## galena (PbS) (space group Fm-3m)
r2SCAN+rVV10 with HSE06 band edges results
p-type limit of EF − EV: -0.64 eV
n-type doping limit below the CBM: -0.25 eV

## (1 1 0)-oriented Ni3Se2Te2V surface (space group Cmm2), terminated by Ni over Te
DFT (r2SCAN) results
E_vac − EF: 4.76 eV

## CdTe2Zn (space group R3m), Te vacancy, Wyckoff position 3a (0, 0, 0.62)
r2SCAN+rVV10 with HSE06 band edges results
(0/2+) transition level above the valence band: 0.32 eV
(0/2+) transition level below the conduction band: 1.37 eV
(2-/0) transition level above the valence band: 1.53 eV
(2-/0) transition level below the conduction band: 0.16 eV

## Cu2Se3Ti (space group C2/m), Ti antisite on the Cu site, 4i Wyckoff site with reduced coordinates (0.04, 0, 0.16)
r2SCAN with HSE06 band edges results
remark: further charges may be stable
number of unpaired electrons in the +3 charge state: 0.00
number of unpaired electrons in the +2 charge state: 1
number of unpaired electrons in the +1 charge state: 2
number of unpaired electrons in the 0 charge state: 3

## H6Na2Pt (space group Fm-3m), Nd substituting for Na, Δμ from equilibrium with the host's decomposition products
r2SCAN with HSE06 band edges results
midgap formation energy: -0.77 eV

## AsF6Li (space group R-3), Mg substituting for Li, at the allowed chemical potentials that minimize its formation energy
r2SCAN with HSE06 band edges results
remark: further charges may be stable
defect formation energy of the +1 charge state for EF at the valence band edge: -4.53 eV

## Ba3Ge2B6O16 (space group P-1), neutral B vacancy, site 2i at 0.46 0.3 0.97, B-rich
DFT (r2SCAN) results
unrelaxed defect formation energy: 10.83 eV
change in total magnetic moment: 1 μB

## litharge (OPb), Bi substituting for Pb
hybrid DFT (HSE06) results
remark: further charges may be stable
(0/+) donor level above the valence band: 1.94 eV
(0/+) donor level below the conduction band: 0.02 eV

## MgPdSi (space group P21/c), (100) surface, ending in MgSi over Pd
DFT (r2SCAN) results
displacement of surface magnesium atoms away from the middle of the slab: -0.17 Å
displacement of surface silicon atoms away from the middle of the slab: 0.04 Å

## BaSiN2 (space group Cmce), Ce on Ba's site
hybrid DFT (HSE06) results
(0/+) donor level above the valence band: 3.09 eV
(0/+) donor level below the conduction band: 1.03 eV
(-/0) acceptor level above the valence band: 3.54 eV
(-/0) acceptor level below the conduction band: 0.58 eV

## (1 0 1)-oriented CuMg2O8V2 surface (space group P21/c), terminated by O (out of CuO2) over MgO, a half layer of O, V, O, CuO (out of CuO2), O, V, MgO and 2 O
DFT (r2SCAN) results
surface energy: 0.82 J m-2

## (1 0 0)-oriented AlCa8Ga2 surface (space group C2/m), terminated by Ca over Al and, on the other side, terminated by Ca over Ca and Ga
DFT (r2SCAN) results
mean E_surf: 0.64 J m-2
directionally averaged mean tensile surface stress f: 0.7 N/m